Sn2Si5 (C2/m), Bi substituting for Si (site 2 of 5), 1 in 30 by LDA (remark: doubtful) → net spin moment of the cell 0.131 μB, largest spin moment on one atom 0.024 μB
Zn4SiGe3As8 (C2) by HSE06 (remark: doubtful: it includes the strain energy of another functional's geometry) → energy of formation -0.2 eV per atom